Relaxed structures from a DFT study of an O vacancy near the interface of SiO2 on 4H-SiC(1-100)

They can include metastable forms and reference structures, such as a clean host or a free molecule. Learned potentials proposed many of the starting structures, and made any amorphous part.

A periodic cell (C80H4O68Si112, charge +2), relaxed in r2SCAN:
264
Lattice="12.3112 0 0 0 10.0772 0 -0.1149 0.7693 25.09" pbc="T T T"
Si 7.629 5.156 0.2
Si 4.532 5.273 0.175
C 7.759 7.06 0.199
C 1.492 7.182 0.226
C 4.605 7.187 0.155
H 3.04 10.034 0.171
Si 10.754 5.141 0.348
Si 1.483 5.292 0.311
C 10.744 7.033 0.356
Si 6.101 2.686 1.136
Si 3.033 2.78 1.131
C 9.16 4.539 1.131
C 6.079 4.572 1.054
Si 3.057 7.764 1.127
Si 6.165 7.77 1.052
Si 9.192 2.695 1.226
Si 12.302 2.651 1.157
C -0.006 4.537 1.172
C 3.039 4.675 1.183
Si 9.218 7.758 1.188
Si 12.284 7.762 1.172
C 3.048 9.632 1.194
C 12.24 9.639 1.187
C 6.173 9.652 1.156
C 9.199 9.653 1.175
Si 1.504 0.197 2.039
Si 4.598 0.204 2.02
C 1.532 2.089 2.034
C 4.558 2.101 2.007
Si 7.671 0.19 2.087
Si 10.731 0.187 2.093
C 7.64 2.086 2.067
C 10.751 2.082 2.073
Si 6.117 5.218 2.876
Si 9.19 5.215 2.917
Si 12.29 5.205 2.946
Si 3.052 5.254 2.946
C 3.059 7.142 2.916
C 6.155 7.118 2.852
C 9.215 7.111 2.942
C 12.292 7.106 2.935
Si 1.52 2.711 3.817
Si 4.579 2.713 3.799
Si 7.659 2.709 3.827
Si 10.75 2.707 3.834
C 1.519 4.601 3.843
C 4.592 4.604 3.807
C 7.653 4.597 3.803
C 10.738 4.595 3.82
Si 7.672 7.74 3.806
Si 10.756 7.737 3.83
Si 1.518 7.752 3.818
Si 4.609 7.757 3.778
C 1.506 9.64 3.821
C 4.602 9.644 3.804
C 7.676 9.627 3.846
C 10.744 9.625 3.853
Si 3.054 0.19 4.696
Si 6.131 0.192 4.704
Si 9.212 0.187 4.73
Si 12.288 0.19 4.721
C -0.022 2.088 4.717
C 3.051 2.086 4.704
C 6.12 2.086 4.694
C 9.209 2.085 4.72
Si 1.515 5.234 5.615
Si 4.597 5.234 5.581
Si 7.669 5.233 5.584
Si 10.749 5.232 5.597
C 1.518 7.128 5.607
C 4.605 7.131 5.572
C 7.678 7.125 5.59
C 10.757 7.122 5.61
Si -0.026 2.715 6.487
Si 3.051 2.714 6.472
Si 6.133 2.712 6.457
Si 9.219 2.713 6.49
C -0.029 4.605 6.508
C 3.062 4.604 6.502
C 6.129 4.599 6.469
C 9.216 4.603 6.486
Si -0.021 7.751 6.5
Si 3.065 7.751 6.474
Si 6.142 7.753 6.465
Si 9.219 7.752 6.485
C -0.022 9.638 6.503
C 3.052 9.64 6.483
C 6.137 9.64 6.483
C 9.222 9.639 6.506
C 4.597 2.087 7.335
C 1.506 2.09 7.371
C 7.673 2.088 7.357
C 10.76 2.098 7.405
Si 1.513 10.272 7.376
Si 4.595 10.269 7.351
Si 7.679 10.272 7.365
Si 10.759 10.275 7.395
Si 6.136 5.236 8.23
C 6.153 7.127 8.245
Si -0.033 5.238 8.287
Si 3.068 5.236 8.281
Si 9.225 5.239 8.26
C -0.025 7.13 8.298
C 3.068 7.129 8.271
C 9.225 7.132 8.272
Si 1.498 2.709 9.134
Si 4.607 2.716 9.079
Si 7.679 2.717 9.117
C 7.671 4.605 9.102
Si 4.627 7.745 9.128
Si 7.687 7.76 9.139
C 4.6 9.629 9.13
C 7.688 9.644 9.146
Si 10.763 2.725 9.187
C 1.511 4.6 9.175
C 4.622 4.605 9.18
C 10.746 4.618 9.222
Si 1.526 7.756 9.154
Si 10.743 7.762 9.186
C 1.508 9.643 9.171
C 10.765 9.649 9.185
C 3.067 2.063 9.931
C 6.123 2.082 9.965
C 9.207 2.089 10.029
Si 3.066 10.241 10.014
Si 6.138 10.275 9.986
Si 9.223 10.283 10.044
C -0.002 2.114 10.127
Si -0.02 10.286 10.091
Si 7.676 5.251 10.836
Si 1.505 5.253 10.932
C 4.665 7.128 10.925
C 7.691 7.145 10.931
Si 4.679 5.239 10.976
Si 10.742 5.276 11.019
C 1.536 7.142 10.951
C 10.728 7.166 11.014
Si 3.057 2.714 11.616
Si 6.101 2.688 11.704
Si 9.23 2.694 11.791
C 3.08 4.598 11.795
C 9.152 4.574 11.775
Si 3.123 7.725 11.777
Si -0.014 7.786 11.823
Si 6.174 7.811 11.795
C 3.073 9.592 11.824
C 6.145 9.686 11.76
C 9.222 9.704 11.844
Si -0.007 2.774 11.936
C 6.236 4.563 11.869
Si 9.179 7.828 11.873
C -0.02 9.649 11.907
C -0.021 4.67 11.954
C 4.545 2.103 12.6
C 7.623 2.125 12.642
C 1.632 2.089 12.658
C 10.748 2.102 12.734
Si 1.558 10.259 12.701
Si 4.609 10.272 12.656
Si 7.654 10.335 12.673
Si 10.746 10.304 12.803
O 8.757 4.951 13.166
O 3.315 6.959 13.26
O -0.015 7.132 13.34
Si 2.996 5.387 13.446
O 6.333 7.474 13.428
Si 7.221 4.453 13.492
O 8.938 7.561 13.509
Si 0.12 5.535 13.621
H 10.661 2.497 13.756
O 7.333 2.851 13.901
O 2.158 2.581 13.974
Si 3.793 2.687 14.127
H 4.639 9.84 14.071
O 1.607 5.245 14.235
O 7.575 9.712 14.19
Si 7.596 8.081 14.288
O 1.638 9.842 14.268
O 10.712 9.838 14.39
O 4.113 4.465 14.465
O 11.421 5.154 14.837
O 6.693 5.131 14.873
O 4.234 2.049 15.509
Si 5.298 5.024 15.644
O 2.576 7.804 15.733
Si 1.629 9.118 15.699
O 7.506 7.759 15.877
Si 11.026 9.428 15.922
O 0.12 8.633 16.032
O 4.795 6.449 16.107
Si 11.442 4.679 16.363
O 10.988 3.139 16.453
O 9.837 8.567 16.615
Si 3.819 7.569 16.734
O 5.413 3.899 16.806
O 2.238 10.172 16.792
O 11.228 0.635 16.871
Si 4.219 2.782 16.957
O 4.552 9.015 16.991
O 2.945 3.746 17.137
O 0.531 4.894 17.142
O 10.283 5.5 17.212
Si 8.344 8.296 17.158
Si 11.592 2.041 17.491
O 0.856 2.358 17.7
Si 3.58 10.132 17.721
Si 1.522 3.826 17.886
O 4.267 1.524 17.958
O 7.661 9.53 17.969
Si 9.075 5.519 18.204
O 8.351 6.921 18.183
O 3.256 7.066 18.161
O 10.954 2.255 18.949
O 8.692 4.249 19.041
O 3.212 9.544 19.176
O 1.782 4.227 19.412
Si 3.319 7.954 19.532
Si 7.957 10.105 19.507
O 9.534 9.698 19.569
O 7.826 1.703 19.784
O 4.785 7.684 20.13
O 11.646 8.108 20.324
Si 8.455 3.138 20.363
O 2.038 7.56 20.396
O 6.962 9.241 20.474
Si 11.232 2.16 20.552
Si 10.63 9.333 20.718
Si 1.179 4.301 20.92
O 0.359 5.706 21.043
O 11.477 10.696 20.97
O 9.836 2.78 21.103
O 0.14 3.065 21.069
Si 0.586 7.317 21.06
Si 6.055 7.993 21.08
O 6.899 6.613 21.219
O 7.727 4.157 21.399
O 9.635 8.96 21.92
O 2.422 4.118 21.958
Si 7.773 5.622 22.174
O 9.216 6.41 22.296
O 0.617 7.903 22.544
O 5.449 8.281 22.528
Si 9.354 7.871 23.057
O 2.929 8.96 23.099
Si 2.745 4.498 23.507
Si 1.4 8.79 23.637
Si 4.461 8.916 23.622
O 7.32 5.436 23.719
O 0.755 10.3 23.664
O 4.985 10.471 23.717
O 7.653 0.894 23.849
O 4.098 5.409 23.75
O 10.495 0.872 23.874
O 1.46 5.421 23.898
O 7.975 8.208 23.88
H 10.687 5.49 24.027
O 10.637 8.11 24.02
Si 11.984 1.039 24.561
Si 6.175 1.108 24.551
Si 9.074 1.206 24.6
O 2.859 3.25 24.574
O 5.96 2.718 24.743
O -0.09 2.658 24.762
O 9.084 2.828 24.811

A periodic cell (C80H4O68Si112, charge +2), relaxed in r2SCAN:
264
Lattice="12.3112 0 0 0 10.0772 0 -0.1149 0.7693 25.09" pbc="T T T"
C 4.626 7.192 0.15
Si 7.625 5.137 0.155
Si 4.529 5.275 0.153
C 7.8 7.049 0.157
C 1.496 7.189 0.231
H 3.048 10.038 0.169
Si 10.747 5.119 0.327
Si 1.486 5.297 0.301
C 10.742 7.017 0.327
C 6.082 4.58 1.045
Si 6.102 2.694 1.134
Si 3.033 2.79 1.107
C 9.158 4.541 1.126
Si 3.064 7.773 1.133
Si 6.162 7.787 1.075
Si 9.189 2.694 1.226
Si 12.302 2.656 1.153
C -0.006 4.547 1.17
C 3.042 4.684 1.18
Si 9.218 7.791 1.219
Si 12.295 7.783 1.183
C 3.055 9.639 1.194
C 6.184 9.66 1.157
C 9.205 9.662 1.175
C 12.242 9.651 1.185
Si 1.508 0.206 2.04
Si 4.599 0.214 2.023
C 1.537 2.099 2.029
C 4.558 2.109 2.002
Si 7.671 0.201 2.096
Si 10.736 0.2 2.099
C 7.64 2.092 2.072
C 10.752 2.091 2.074
Si 6.118 5.223 2.87
Si 9.187 5.216 2.911
Si 12.288 5.21 2.943
Si 3.053 5.259 2.942
C 3.064 7.148 2.917
C 6.163 7.124 2.856
C 9.217 7.115 2.939
C 12.288 7.111 2.934
Si 1.522 2.718 3.816
Si 4.579 2.719 3.798
Si 7.66 2.715 3.834
Si 10.75 2.714 3.838
C 1.519 4.608 3.84
C 4.595 4.611 3.806
C 7.653 4.604 3.803
C 10.735 4.602 3.818
Si 10.759 7.748 3.846
Si 1.522 7.76 3.826
Si 4.608 7.766 3.792
Si 7.669 7.751 3.825
C 1.51 9.647 3.82
C 7.681 9.634 3.85
C 4.607 9.652 3.805
C 10.746 9.633 3.855
Si -0.021 0.198 4.73
Si 3.056 0.197 4.705
Si 6.131 0.201 4.717
Si 9.214 0.196 4.745
C -0.019 2.094 4.716
C 3.053 2.093 4.705
C 6.12 2.093 4.699
C 9.21 2.091 4.725
Si 1.514 5.238 5.617
Si 4.598 5.239 5.587
Si 7.668 5.237 5.591
Si 10.744 5.236 5.601
C 1.52 7.133 5.606
C 4.609 7.136 5.575
C 7.68 7.129 5.594
C 10.755 7.127 5.612
Si -0.025 2.719 6.493
Si 3.051 2.718 6.48
Si 6.133 2.718 6.471
Si 9.218 2.718 6.502
C 3.062 4.608 6.5
C 6.13 4.605 6.476
C 9.213 4.607 6.492
C 12.277 4.608 6.504
Si -0.021 7.755 6.51
Si 3.066 7.755 6.489
Si 6.14 7.759 6.482
Si 9.218 7.757 6.501
C -0.02 9.642 6.504
C 3.057 9.644 6.484
C 6.143 9.646 6.488
C 9.224 9.644 6.512
C 4.597 2.092 7.345
C 1.508 2.092 7.372
C 7.674 2.094 7.368
C 10.762 2.1 7.41
Si 1.516 10.275 7.389
Si 4.597 10.274 7.368
Si 7.681 10.278 7.386
Si 10.762 10.278 7.41
Si 6.133 5.24 8.248
C 6.155 7.131 8.25
Si -0.038 5.24 8.289
Si 3.064 5.237 8.291
Si 9.217 5.243 8.275
C -0.026 7.13 8.291
C 3.072 7.131 8.274
C 9.223 7.134 8.274
Si 1.5 2.712 9.145
Si 4.602 2.722 9.101
Si 7.676 2.723 9.138
C 7.667 4.609 9.123
C 4.609 9.632 9.134
Si 10.769 2.725 9.2
C 1.5 4.6 9.162
C 4.621 4.609 9.185
C 10.738 4.614 9.225
Si 4.629 7.747 9.153
Si 1.523 7.756 9.166
Si 7.686 7.763 9.159
Si 10.744 7.759 9.194
C 1.515 9.643 9.168
C 7.693 9.65 9.158
C 10.772 9.648 9.189
C 3.064 2.063 9.944
C 6.125 2.089 9.985
C 9.211 2.091 10.042
Si 3.071 10.244 10.03
Si 6.14 10.28 10.015
C 0.001 2.107 10.136
Si -0.009 10.279 10.11
Si 9.234 10.284 10.066
Si 1.494 5.248 10.932
Si 7.658 5.255 10.872
C 1.527 7.139 10.941
C 4.672 7.131 10.938
C 7.692 7.149 10.937
Si 4.655 5.238 11.006
Si 10.737 5.266 11.031
C 10.727 7.156 10.997
Si 3.053 2.721 11.647
Si 6.076 2.704 11.735
Si 9.241 2.691 11.81
C 3.041 4.606 11.767
C 9.127 4.568 11.816
Si 3.114 7.718 11.789
Si -0.018 7.769 11.831
Si 6.182 7.812 11.834
C 3.092 9.59 11.808
C 6.151 9.692 11.781
C 6.225 4.571 11.904
C -0.033 4.652 11.944
Si 9.191 7.824 11.873
C -0.001 9.633 11.905
C 9.241 9.701 11.853
Si 0.002 2.762 11.957
C 4.538 2.113 12.626
C 1.647 2.053 12.713
C 7.617 2.124 12.674
Si 1.584 10.219 12.732
Si 4.605 10.296 12.684
Si 7.669 10.327 12.697
C 10.749 2.076 12.758
Si 10.781 10.275 12.839
O 8.73 4.93 13.184
O 3.271 6.955 13.241
O 12.242 7.105 13.326
Si 2.989 5.366 13.478
O 6.389 7.466 13.45
O 8.987 7.543 13.492
Si 7.177 4.473 13.594
Si 0.078 5.508 13.641
H 10.679 2.478 13.779
O 7.359 2.835 13.901
O 2.169 2.514 14.002
H 4.64 9.837 14.088
Si 3.814 2.824 14.177
O 1.562 5.248 14.218
O 1.755 9.678 14.24
O 7.623 9.697 14.197
O 4.034 4.457 14.328
Si 7.665 8.064 14.315
O 10.843 9.768 14.396
O 11.345 5.071 14.78
O 6.753 5.085 14.995
O 4.331 2.207 15.546
Si 1.825 8.964 15.694
O 2.914 7.746 15.755
O 7.658 7.751 15.885
Si 11.222 9.317 15.925
O 0.297 8.457 15.973
O 11.029 2.985 16.338
Si 11.216 4.598 16.328
Si 6.33 5.223 16.579
O 5.245 6.467 16.598
O 9.983 8.557 16.625
O 11.541 0.521 16.837
O 2.326 10.096 16.752
O 9.86 5.237 16.936
Si 4.091 7.559 16.884
Si 4.259 2.947 16.999
O 2.968 3.935 17.104
O 0.314 4.888 17.14
O 5.578 3.878 17.15
Si 8.493 8.268 17.209
O 4.683 9.079 17.152
Si 11.738 1.985 17.401
O 0.975 2.408 17.6
Si 3.617 10.198 17.747
Si 1.496 3.937 17.788
Si 8.448 5.383 17.768
O 7.765 9.557 17.919
O 4.171 1.636 17.963
O 8.485 6.979 18.225
O 3.271 7.142 18.227
O 11.079 2.168 18.857
O 8.489 4.23 18.941
O 3.196 9.636 19.213
O 1.733 4.324 19.341
Si 7.976 10.141 19.452
Si 3.308 8.051 19.567
O 9.557 9.759 19.582
O 7.792 1.702 19.75
Si 8.416 3.196 20.21
O 4.759 7.768 20.209
O 11.669 8.185 20.349
O 6.997 9.253 20.442
Si 11.234 2.201 20.464
O 2.046 7.649 20.465
Si 10.643 9.4 20.714
Si 1.158 4.348 20.848
O 9.827 2.843 20.931
O 11.462 0.689 21.022
O 0.129 3.113 21.024
O 0.366 5.758 21.059
Si 0.582 7.362 21.063
Si 6.087 8.038 21.065
O 6.899 6.64 21.23
O 7.731 4.145 21.389
O 2.401 4.149 21.918
O 9.657 8.988 21.933
Si 7.771 5.599 22.119
O 9.212 6.403 22.32
O 0.584 7.908 22.585
O 5.541 8.339 22.56
Si 9.354 7.868 23.006
O 2.948 8.943 23.105
Si 2.729 4.508 23.458
Si 1.413 8.797 23.625
Si 4.487 8.93 23.601
O 4.083 5.422 23.738
O 7.314 5.436 23.69
O 0.785 10.314 23.683
O 4.959 10.5 23.743
O 7.651 0.893 23.855
O 10.502 0.87 23.885
O 1.452 5.428 23.897
O 8.013 8.247 23.915
H 10.69 5.478 24.006
O 10.593 8.135 24.052
Si 6.174 1.122 24.543
Si 11.994 1.051 24.548
Si 9.076 1.212 24.584
O 2.854 3.27 24.553
O 5.969 2.73 24.746
O -0.091 2.668 24.763
O 9.083 2.83 24.813

A periodic cell (C80H4O68Si112, charge +1, net moment 1 μB), relaxed in r2SCAN:
264
Lattice="12.3112 0 0 0 10.0772 0 -0.1149 0.7693 25.09" pbc="T T T"
Si 7.627 5.152 0.185
Si 4.53 5.269 0.168
C 7.76 7.059 0.196
C 1.492 7.179 0.227
C 4.605 7.184 0.151
H 3.039 10.029 0.17
Si 10.754 5.138 0.346
Si 1.482 5.289 0.311
C 10.743 7.03 0.357
Si 6.165 7.766 1.048
Si 6.1 2.686 1.134
Si 3.031 2.779 1.126
C 9.159 4.537 1.13
C 6.077 4.57 1.052
Si 3.058 7.76 1.122
Si 12.3 2.649 1.157
Si 9.191 2.694 1.224
C -0.006 4.535 1.175
C 3.038 4.673 1.183
Si 9.217 7.754 1.187
Si 12.283 7.758 1.17
C 3.047 9.629 1.194
C 6.171 9.65 1.156
C 12.24 9.637 1.187
C 9.198 9.65 1.174
Si 1.503 0.194 2.037
Si 4.598 0.201 2.017
C 1.532 2.086 2.034
C 4.556 2.099 2.007
Si 7.67 0.187 2.084
Si 10.729 0.185 2.091
C 7.638 2.084 2.067
C 10.749 2.08 2.073
Si 6.116 5.216 2.872
Si 9.188 5.213 2.913
Si 12.289 5.203 2.946
Si 3.051 5.252 2.944
C 3.058 7.14 2.914
C 6.154 7.116 2.852
C 9.214 7.109 2.943
C 12.291 7.104 2.936
Si 1.519 2.709 3.816
Si 4.577 2.712 3.797
Si 7.658 2.707 3.825
Si 10.749 2.705 3.833
C 1.518 4.599 3.844
C 4.591 4.602 3.807
C 7.652 4.596 3.802
C 10.736 4.593 3.82
Si 1.518 7.75 3.817
Si 7.671 7.737 3.805
Si 10.755 7.735 3.83
Si 4.609 7.755 3.776
C 1.506 9.638 3.821
C 4.6 9.643 3.803
C 7.675 9.626 3.845
C 10.743 9.623 3.852
Si 3.053 0.188 4.695
Si 6.13 0.19 4.703
Si 9.211 0.185 4.729
Si 12.287 0.188 4.72
C -0.022 2.086 4.716
C 3.05 2.085 4.704
C 6.119 2.084 4.693
C 9.207 2.083 4.719
Si 1.514 5.232 5.615
Si 4.596 5.233 5.581
Si 7.668 5.231 5.583
Si 10.748 5.23 5.596
C 1.518 7.126 5.607
C 4.604 7.129 5.571
C 7.676 7.123 5.589
C 10.756 7.121 5.61
Si -0.027 2.714 6.487
Si 3.049 2.712 6.472
Si 6.131 2.71 6.457
Si 9.217 2.712 6.489
C -0.03 4.603 6.508
C 3.061 4.603 6.502
C 6.128 4.598 6.468
C 9.214 4.601 6.486
Si -0.023 7.749 6.501
Si 3.064 7.749 6.475
Si 6.14 7.752 6.466
Si 9.218 7.75 6.486
C -0.023 9.637 6.503
C 3.051 9.638 6.482
C 6.136 9.639 6.482
C 9.22 9.638 6.505
C 4.595 2.086 7.334
C 1.505 2.089 7.371
C 7.671 2.087 7.356
C 10.758 2.096 7.404
Si 1.512 10.271 7.378
Si 4.593 10.268 7.351
Si 7.678 10.271 7.365
Si 10.758 10.274 7.396
Si 6.135 5.235 8.231
C 6.151 7.127 8.243
Si -0.034 5.236 8.289
Si 3.066 5.234 8.283
Si 9.224 5.238 8.261
C -0.026 7.129 8.298
C 3.067 7.128 8.27
C 9.224 7.131 8.271
Si 1.497 2.709 9.137
Si 4.605 2.716 9.08
Si 7.677 2.717 9.118
C 7.67 4.604 9.1
Si 4.626 7.744 9.131
Si 7.686 7.759 9.141
C 4.598 9.628 9.128
C 7.686 9.644 9.144
Si 10.762 2.724 9.188
C 1.51 4.6 9.176
C 4.62 4.605 9.179
C 10.744 4.617 9.221
Si 1.524 7.755 9.157
Si 10.742 7.76 9.19
C 1.507 9.642 9.171
C 10.764 9.648 9.183
C 3.067 2.063 9.931
C 6.121 2.082 9.963
C 9.206 2.089 10.026
Si 3.065 10.24 10.017
Si 6.136 10.275 9.987
Si 9.222 10.283 10.045
C -0.004 2.113 10.126
Si -0.021 10.284 10.095
Si 7.673 5.25 10.837
Si 1.502 5.252 10.939
C 1.535 7.141 10.95
C 4.664 7.128 10.924
C 7.69 7.145 10.928
Si 4.678 5.239 10.98
Si 10.742 5.275 11.024
C 10.726 7.166 11.014
Si 3.056 2.715 11.619
Si 6.099 2.688 11.706
Si 9.229 2.693 11.792
C 3.079 4.599 11.796
C 9.149 4.573 11.773
Si 3.122 7.724 11.778
Si -0.015 7.783 11.828
Si 6.175 7.813 11.8
C 3.072 9.591 11.824
C 6.143 9.688 11.756
C 9.221 9.705 11.839
Si -0.01 2.775 11.939
C 6.235 4.562 11.865
Si 9.176 7.829 11.878
C -0.021 9.648 11.906
C -0.022 4.67 11.957
C 4.543 2.105 12.603
C 7.622 2.124 12.636
C 1.63 2.088 12.656
C 10.746 2.101 12.732
Si 1.556 10.257 12.707
Si 4.609 10.274 12.658
Si 7.653 10.333 12.672
Si 10.744 10.303 12.809
O 8.752 4.951 13.159
O 3.316 6.958 13.257
O -0.015 7.127 13.337
O 6.335 7.479 13.425
Si 7.22 4.453 13.499
Si 2.996 5.386 13.455
O 8.932 7.563 13.505
Si 0.108 5.529 13.643
H 10.661 2.497 13.755
O 7.33 2.849 13.893
O 2.155 2.586 13.966
Si 3.79 2.696 14.133
H 4.641 9.838 14.07
O 1.605 5.246 14.234
O 7.572 9.714 14.181
Si 7.596 8.082 14.308
O 1.641 9.838 14.268
O 10.712 9.835 14.383
O 4.11 4.465 14.463
O 11.406 5.141 14.832
O 6.677 5.132 14.862
O 4.214 2.05 15.515
Si 5.304 5.029 15.663
O 2.569 7.8 15.73
Si 1.61 9.105 15.702
O 7.485 7.761 15.877
Si 11.005 9.409 15.927
O 0.104 8.609 16.007
O 4.783 6.456 16.096
O 10.999 3.112 16.409
Si 11.352 4.692 16.386
O 9.812 8.561 16.589
Si 3.813 7.574 16.733
O 5.391 3.897 16.81
O 2.21 10.157 16.8
O 11.248 0.614 16.864
Si 4.186 2.796 16.962
O 4.532 9.028 16.985
O 2.919 3.772 17.122
O 0.481 4.893 17.139
O 10.187 5.467 17.174
Si 8.339 8.223 17.198
Si 11.591 2.037 17.465
O 0.859 2.352 17.677
Si 3.556 10.136 17.724
Si 1.483 3.838 17.864
O 4.221 1.536 17.961
O 7.662 9.516 17.956
O 8.353 6.918 18.195
O 3.256 7.069 18.161
Si 9.33 5.633 18.559
O 10.971 2.24 18.93
O 8.626 4.184 18.984
O 3.21 9.541 19.182
O 1.761 4.222 19.399
Si 3.325 7.951 19.535
Si 7.954 10.104 19.48
O 9.535 9.696 19.564
O 7.808 1.679 19.774
O 4.787 7.677 20.135
Si 8.448 3.162 20.28
O 11.67 8.131 20.326
O 2.049 7.556 20.409
Si 11.207 2.162 20.535
O 6.97 9.23 20.471
Si 10.629 9.338 20.705
Si 1.158 4.293 20.905
O 11.47 10.702 20.975
O 9.809 2.76 21.075
O 0.12 3.064 21.07
O 0.367 5.708 21.055
Si 0.586 7.316 21.054
Si 6.072 7.987 21.069
O 6.902 6.608 21.241
O 7.734 4.137 21.408
O 9.646 8.95 21.919
O 2.406 4.106 21.953
Si 7.782 5.592 22.161
O 9.216 6.394 22.336
O 0.621 7.89 22.549
O 5.453 8.286 22.521
Si 9.354 7.866 23.052
O 2.929 8.96 23.104
Si 2.734 4.49 23.494
Si 1.399 8.784 23.631
Si 4.465 8.912 23.61
O 4.087 5.403 23.748
O 7.312 5.426 23.718
O 0.758 10.296 23.669
O 4.979 10.471 23.723
O 7.65 0.894 23.854
O 10.495 0.867 23.879
O 1.453 5.412 23.903
O 7.98 8.224 23.888
H 10.696 5.481 24.028
O 10.636 8.109 24.024
Si 6.173 1.107 24.548
Si 11.983 1.036 24.557
Si 9.072 1.203 24.594
O 2.855 3.248 24.572
O 5.955 2.716 24.745
O -0.09 2.654 24.765
O 9.084 2.825 24.812
